Task: estimate the HSE06 result for CuBr(100) grown on AlP(100), lattice match 2 (remark: this method missed its lab check).
Answer: valence band offset ΔEv (positive if lower in AlP) 0.61 eV and conduction band offset ΔEc (positive if lower in AlP) 0.53 eV